Within r2SCAN+rVV10 shifted to the HSE06 gap, C14H18BrClN2 [P-1] is found to have a direct absorption onset at α = 1 μm⁻¹ of 4.98 eV, a computed optical absorption onset relative to Eg of 0.19 eV, a direct absorption onset at α = 10 μm⁻¹ of 5.61 eV, a direct contribution to the absorption coefficient at 589 nm of 0.00 per μm and a maximum theoretical PV efficiency for a 0.5-micrometer-thick absorber (direct absorption only) of 0.0 %.
Within r2SCAN+U shifted to the HSE06 gap, BaMnVF7 [C2/c] is found to have a direct absorption onset at α = 1 μm⁻¹ of 3.72 eV, a computed optical absorption onset relative to Eg of 0.34 eV, a direct absorption onset at α = 10 μm⁻¹ of 7.53 eV, a direct contribution to the absorption coefficient at 589 nm of 0.00 per μm and a maximum theoretical PV efficiency for a 0.5-micrometer-thick absorber (direct absorption only) of 0.7 %.
Within r2SCAN shifted to the HSE06 gap, Ba5V3O12F [P63/m] is found to have a direct absorption onset at α = 1 μm⁻¹ of 5.71 eV, a computed optical absorption onset relative to Eg of 0.02 eV, a direct absorption onset at α = 10 μm⁻¹ of 5.79 eV, a direct contribution to the absorption coefficient at 589 nm of 0.00 per μm and a maximum theoretical PV efficiency for a 0.5-micrometer-thick absorber (direct absorption only) of 0.0 %.
Within r2SCAN+rVV10 shifted to the HSE06 gap, C11H19NO8 [P21] is found to have a direct absorption onset at α = 1 μm⁻¹ of 4.74 eV, a computed optical absorption onset relative to Eg of 0.02 eV, a direct absorption onset at α = 10 μm⁻¹ of 4.74 eV, a direct contribution to the absorption coefficient at 589 nm of 0.00 per μm and a maximum theoretical PV efficiency for a 0.5-micrometer-thick absorber (direct absorption only) of 0.0 %.
Within r2SCAN shifted to the HSE06 gap, Rb2PbBe2F8 [R-3m] is found to have a direct absorption onset at α = 1 μm⁻¹ of 7.24 eV, a computed optical absorption onset relative to Eg of 0.07 eV, a direct absorption onset at α = 10 μm⁻¹ of 7.27 eV, a direct contribution to the absorption coefficient at 589 nm of 0.00 per μm and a maximum theoretical PV efficiency for a 0.5-micrometer-thick absorber (direct absorption only) of 0.0 %.
C24H26N4Ni2O16 [P-1] was studied in r2SCAN+rVV10 shifted to the HSE06 gap, where its direct absorption onset at α = 1 μm⁻¹ equals 3.59 eV, its computed optical absorption onset relative to Eg equals 0.03 eV, its direct absorption onset at α = 10 μm⁻¹ equals 3.86 eV, its direct contribution to the absorption coefficient at 589 nm equals 0.00 per μm and its maximum theoretical PV efficiency for a 0.5-micrometer-thick absorber (direct absorption only) equals 0.7 %.
Within r2SCAN+rVV10 shifted to the HSE06 gap, NaAlTe2 [I-42d] is found to have a direct absorption onset at α = 1 μm⁻¹ of 3.31 eV, a computed optical absorption onset relative to Eg of 0.22 eV, a direct absorption onset at α = 10 μm⁻¹ of 3.77 eV, a direct contribution to the absorption coefficient at 589 nm of 0.00 per μm and a maximum theoretical PV efficiency for a 0.5-micrometer-thick absorber (direct absorption only) of 2.4 %.
FrLiI2 [P4/nmm] was studied in r2SCAN shifted to the HSE06 gap with spin–orbit coupling, where its direct absorption onset at α = 1 μm⁻¹ equals 4.53 eV, its computed optical absorption onset relative to Eg equals 0.20 eV, its direct absorption onset at α = 10 μm⁻¹ equals 5.38 eV, its direct contribution to the absorption coefficient at 589 nm equals 0.00 per μm and its maximum theoretical PV efficiency for a 0.5-micrometer-thick absorber (direct absorption only) equals 0.0 %.
Within r2SCAN+rVV10 shifted to the HSE06 gap, C28H24N6 [P-1] is found to have a direct absorption onset at α = 1 μm⁻¹ of 3.89 eV, a computed optical absorption onset relative to Eg of 0.01 eV, a direct absorption onset at α = 10 μm⁻¹ of 3.95 eV, a direct contribution to the absorption coefficient at 589 nm of 0.00 per μm and a maximum theoretical PV efficiency for a 0.5-micrometer-thick absorber (direct absorption only) of 0.1 %.
Within r2SCAN shifted to the HSE06 gap, Na3MoO3F3 [R3] is found to have a direct absorption onset at α = 1 μm⁻¹ of 5.75 eV, a computed optical absorption onset relative to Eg of 0.16 eV, a direct absorption onset at α = 10 μm⁻¹ of 5.79 eV, a direct contribution to the absorption coefficient at 589 nm of 0.00 per μm and a maximum theoretical PV efficiency for a 0.5-micrometer-thick absorber (direct absorption only) of 0.0 %.
TlIn2NpCl6 [C2/m] was studied in r2SCAN+rVV10 shifted to the HSE06 gap, where its direct absorption onset at α = 1 μm⁻¹ equals 3.19 eV, its computed optical absorption onset relative to Eg equals 0.31 eV, its direct absorption onset at α = 10 μm⁻¹ equals 5.06 eV, its direct contribution to the absorption coefficient at 589 nm equals 0.00 per μm and its maximum theoretical PV efficiency for a 0.5-micrometer-thick absorber (direct absorption only) equals 2.8 %.
Within r2SCAN+rVV10 shifted to the HSE06 gap, PmCl3 [P63/mmc] (remark: 4f levels left out) is found to have a direct absorption onset at α = 1 μm⁻¹ of 5.01 eV, a computed optical absorption onset relative to Eg of 0.61 eV, a direct absorption onset at α = 10 μm⁻¹ of 5.78 eV, a direct contribution to the absorption coefficient at 589 nm of 0.00 per μm and a maximum theoretical PV efficiency for a 0.5-micrometer-thick absorber (direct absorption only) of 0.0 %.
KBaUO4 [I4mm] was studied in r2SCAN+U shifted to the HSE06 gap, where its direct absorption onset at α = 1 μm⁻¹ equals 5.23 eV, its computed optical absorption onset relative to Eg equals 1.56 eV, its direct absorption onset at α = 10 μm⁻¹ equals 5.61 eV, its direct contribution to the absorption coefficient at 589 nm equals 0.00 per μm and its maximum theoretical PV efficiency for a 0.5-micrometer-thick absorber (direct absorption only) equals 0.1 %.
Within r2SCAN shifted to the HSE06 gap, Na3P3O6N3H3·H2O [C2] is found to have a direct absorption onset at α = 1 μm⁻¹ of 7.84 eV, a computed optical absorption onset relative to Eg of 1.27 eV, a direct absorption onset at α = 10 μm⁻¹ of 8.50 eV, a direct contribution to the absorption coefficient at 589 nm of 0.00 per μm and a maximum theoretical PV efficiency for a 0.5-micrometer-thick absorber (direct absorption only) of 0.0 %.
KS2AtO8 [C2/m] was studied in r2SCAN shifted to the HSE06 gap, where its direct absorption onset at α = 1 μm⁻¹ equals 4.48 eV, its computed optical absorption onset relative to Eg equals 0.57 eV, its direct absorption onset at α = 10 μm⁻¹ equals 4.61 eV, its direct contribution to the absorption coefficient at 589 nm equals 0.00 per μm and its maximum theoretical PV efficiency for a 0.5-micrometer-thick absorber (direct absorption only) equals 0.0 %.
Within r2SCAN+U shifted to the HSE06 gap, NiGeO3 [R-3] is found to have a direct absorption onset at α = 1 μm⁻¹ of 5.13 eV, a computed optical absorption onset relative to Eg of 0.34 eV, a direct absorption onset at α = 10 μm⁻¹ of 5.35 eV, a direct contribution to the absorption coefficient at 589 nm of 0.00 per μm and a maximum theoretical PV efficiency for a 0.5-micrometer-thick absorber (direct absorption only) of 0.0 %.
PbMgSn2Br8 [P2/m] was studied in r2SCAN+rVV10 shifted to the HSE06 gap, where its direct absorption onset at α = 1 μm⁻¹ equals 3.22 eV, its computed optical absorption onset relative to Eg equals 0.17 eV, its direct absorption onset at α = 10 μm⁻¹ equals 3.48 eV, its direct contribution to the absorption coefficient at 589 nm equals 0.00 per μm and its maximum theoretical PV efficiency for a 0.5-micrometer-thick absorber (direct absorption only) equals 2.6 %.
Within r2SCAN shifted to the HSE06 gap, NaTlMgF6 [P42nm] is found to have a direct absorption onset at α = 1 μm⁻¹ of 5.85 eV, a computed optical absorption onset relative to Eg of 0.38 eV, a direct absorption onset at α = 10 μm⁻¹ of 6.19 eV, a direct contribution to the absorption coefficient at 589 nm of 0.00 per μm and a maximum theoretical PV efficiency for a 0.5-micrometer-thick absorber (direct absorption only) of 0.0 %.
Within r2SCAN+rVV10 shifted to the HSE06 gap, C12H12F12 [P-1] is found to have a direct absorption onset at α = 1 μm⁻¹ of 8.36 eV, a computed optical absorption onset relative to Eg of 0.28 eV, a direct absorption onset at α = 10 μm⁻¹ of 9.33 eV, a direct contribution to the absorption coefficient at 589 nm of 0.00 per μm and a maximum theoretical PV efficiency for a 0.5-micrometer-thick absorber (direct absorption only) of 0.0 %.
Within r2SCAN shifted to the HSE06 gap with spin–orbit coupling, NaLi2TlI4 [I-42m] is found to have a direct absorption onset at α = 1 μm⁻¹ of 3.72 eV, a computed optical absorption onset relative to Eg of 0.30 eV, a direct absorption onset at α = 10 μm⁻¹ of 3.73 eV, a direct contribution to the absorption coefficient at 589 nm of 0.00 per μm and a maximum theoretical PV efficiency for a 0.5-micrometer-thick absorber (direct absorption only) of 0.4 %.
Within r2SCAN+rVV10 shifted to the HSE06 gap, C12H32CaO19 [C2] is found to have a direct absorption onset at α = 1 μm⁻¹ of 6.57 eV, a computed optical absorption onset relative to Eg of 0.08 eV, a direct absorption onset at α = 10 μm⁻¹ of 7.75 eV, a direct contribution to the absorption coefficient at 589 nm of 0.00 per μm and a maximum theoretical PV efficiency for a 0.5-micrometer-thick absorber (direct absorption only) of 0.0 %.
Within r2SCAN shifted to the HSE06 gap, InS2BrO8 [C2/m] is found to have a direct absorption onset at α = 1 μm⁻¹ of 5.43 eV, a computed optical absorption onset relative to Eg of 1.47 eV, a direct absorption onset at α = 10 μm⁻¹ of 5.56 eV, a direct contribution to the absorption coefficient at 589 nm of 0.00 per μm and a maximum theoretical PV efficiency for a 0.5-micrometer-thick absorber (direct absorption only) of 0.0 %.
VMoO5 [P4/n] was studied in r2SCAN+U+rVV10 shifted to the HSE06 gap, where its direct absorption onset at α = 1 μm⁻¹ equals 3.24 eV, its computed optical absorption onset relative to Eg equals 0.10 eV, its direct absorption onset at α = 10 μm⁻¹ equals 3.64 eV, its direct contribution to the absorption coefficient at 589 nm equals 0.00 per μm and its maximum theoretical PV efficiency for a 0.5-micrometer-thick absorber (direct absorption only) equals 2.5 %.
Within r2SCAN+rVV10 shifted to the HSE06 gap, K2PtBr4 [P4/mmm] is found to have a direct absorption onset at α = 1 μm⁻¹ of 4.45 eV, a computed optical absorption onset relative to Eg of 1.70 eV, a direct absorption onset at α = 10 μm⁻¹ of 4.67 eV, a direct contribution to the absorption coefficient at 589 nm of 0.00 per μm and a maximum theoretical PV efficiency for a 0.5-micrometer-thick absorber (direct absorption only) of 0.4 %.